Simulation summary

Q: What does rev-vdW-DF2 give for monoclinic Pt4S3Se3Te2 in No. 8?
A: The formation energy is -0.38 eV per atom.

Q: What does optB88-vdW give for trigonal Pb4CGe3 in No. 156?
A: The formation energy is 0.57 eV per atom.

Task: estimate the r2SCAN meta-GGA result for monoclinic AuSbO2 in No. 12 (remark: doubtful: it includes the strain energy of another functional's geometry).
Answer: formation energy -0.83 eV per atom

Task: estimate the r2SCAN meta-GGA result for Sr2AuHg3 in Imm2.
Answer: formation energy -0.61 eV per atom

Q: What does r²SCAN-L give for Ca2Hg3Cu2 in C2/m (remark: doubtful: it includes the strain energy of another functional's geometry)?
A: The formation energy is -0.21 eV per atom.

Q: What does GGA-PBEsol give for SrCd2Au2Al2 in R-3m?
A: The formation energy is -0.39 eV per atom.

Task: estimate the revTPSS result for tetragonal YB2C2 in No. 127 (remark: doubtful: it includes the strain energy of another functional's geometry).
Answer: formation energy -0.56 eV per atom

Q: What does r2SCAN meta-GGA give for monoclinic CrIBr2 in No. 5 (ferromagnetic) (remark: doubtful: it includes the strain energy of another functional's geometry)?
A: The formation energy is -1.08 eV per atom.
When CrIBr2 (phase not stated) is measured, the formation enthalpy is -79 kcal/mol, or -0.856 eV/atom (298 K).

Task: estimate the r2SCAN meta-GGA result for rhombohedral Ta3Nb4 in No. 160.
Answer: formation energy 0.00 eV per atom

Task: estimate the GGA-PBEsol result for orthorhombic ordered Sn0.5Si0.5Pb3 in No. 38.
Answer: formation energy 0.13 eV per atom

Q: What does MACE-MPA-0 (machine-learned potential) give for cubic Sc3Te4 in No. 220?
A: The formation energy is -1.09 eV per atom.

Q: What does rSCAN give for tetragonal NbNi2Al in No. 123?
A: The formation energy is -0.44 eV per atom.